| Compound | Theory | Remark | Result |
|---|---|---|---|
| a-C91H9 (2.639 g/cc) | r2SCAN+rVV10 | a learned potential made the glass; this method failed its lab check; its conductivities tend to be low | Allen–Feldman thermal conductivity κ_AF at T = 100 K 0.437 W/mK; Allen–Feldman thermal conductivity κ_AF at T = 150 K 0.819 W/mK; Allen–Feldman thermal conductivity κ_AF at T = 200 K 1.21 W/mK; Allen–Feldman thermal conductivity κ_AF at T = 250 K 1.57 W/mK; Allen–Feldman thermal conductivity κ_AF at T = 400 K 2.35 W/mK; Allen–Feldman thermal conductivity κ_AF at T = 500 K 2.67 W/mK |
| amorphous 37Nb2O5–35Al2O3–28La2O3 (mol%) | r2SCAN+rVV10 | a learned potential made the glass; this method failed its lab check; its conductivities tend to be low | Allen–Feldman thermal conductivity κ_AF at T = 600 K 0.942 W/mK |
| a-As40Te42Se18 | r2SCAN+rVV10 | a learned potential made the glass; this method failed its lab check; its conductivities tend to be low | Allen–Feldman thermal conductivity κ_AF at T = 100 K 0.117 W/mK; Allen–Feldman thermal conductivity κ_AF at T = 150 K 0.121 W/mK; Allen–Feldman thermal conductivity κ_AF at T = 200 K 0.123 W/mK; Allen–Feldman thermal conductivity κ_AF at T = 250 K 0.124 W/mK; Allen–Feldman thermal conductivity κ_AF at T = 400 K 0.125 W/mK; Allen–Feldman thermal conductivity κ_AF at T = 500 K 0.125 W/mK |
| amorphous 50La2O3–50Nb2O5 (mol%) | r2SCAN+rVV10 | a learned potential made the glass; this method failed its lab check; its conductivities tend to be low | Allen–Feldman thermal conductivity κ_AF at T = 600 K 0.801 W/mK |